Computed values

Compound  Case  Functional  Remark  Result
gaseous SnH3Et⁻  doublet, anion of: ethyltrihydridotin  ωB97X-D3(BJ)  the ion is at best metastable  min. Sn-H distance (centre to ligand) 1.762 angstrom; longest Sn(center)–H(ligand) distance 1.897 angstrom; distance from the tin centre to a ligand carbon atom 2.202 angstrom; smallest C–Sn–H bond angle 91 degrees; largest C–Sn–H bond angle 101 degrees; smallest H–Sn–H bond angle 97 degrees
gas-phase reaction ZnCl(OSiMe3) → ZnCl + OSiMe3  -  ωB97M-V//PBE0-D3(BJ)  not checked against measurements; unsure, as CCSD(T) disagrees  ΔH_diss(298 K) of the bond 420.6 kJ mol⁻¹; ΔG (298 K, 1 bar) 373 kJ mol⁻¹; ΔG (500 K, 1 bar) 339 kJ mol⁻¹; ΔG (700 K, 1 bar) 305 kJ mol⁻¹
Fe diffusion along the Σ5 (310)[001] symmetric tilt grain boundary in fcc Cu  -  RPBE  the same calculation in r2SCAN missed its lab check  E_m(Fe_Cu–V_Cu) along [001] 0.59 eV; E_m(Fe_Cu–V_Cu) along [1-30] 0.77 eV; Fe interstitial(cy) migration barrier along [001] 0.47 eV; Fe interstitial(cy) migration barrier along [1-30] 0.75 eV
InP  V_In defect, charge -1, spin 1, about C2v symmetry, nucleus: P with 3 In at 2.56 Å, with the most spin, mean of 2 alike  DD-PBE0 on HSE06 geometries  a lower, rearranged state exists; the ground state is unsure  Voronoi spin population of the atom 0.677 electrons
gas-phase dissociative electron attachment e⁻ + BMe2(PH3) → BMe(PH3)⁻ + CH3  -  CCSD(T)//ωB97X-D3(BJ)  not checked against measurements  thermodynamic threshold (T = 0 K) 3.55 eV
Mg-for-Ga substitution at the (10-10) 180° domain wall of wurtzite-structure GaN  zigzag inversion domain boundary (IDB*), charge state q = -1, one defect per 99 Å² of wall, planar wall motion  HSE06 on r2SCAN+rVV10 geometries  not checked against measurements  E_b of the pristine domain wall (same wall area) 3.425 eV
clean GaAs(110) surface  O atom (bonded to C, and to Ga of the surface) of intact adsorbed acetic acid, coverage 0.74 × 10¹⁴ cm⁻²  HSE06 ΔSCF on r2SCAN+rVV10 geometries  not checked against measurements; less sure, as electrons probably drifted into a level that the hole pulls down  ΔE_B(O 1s) relative to C-bonded O in AcOH gas -0.31 eV
dissociation of an isolated VI4 molecule into VI3 and I⁻ upon capture of a free electron  -  CCSD(T)//ωB97X-D3(BJ)  not checked against measurements; some of this molecule's thresholds have a large triples correction  thermodynamic threshold (T = 0 K) -0.93 eV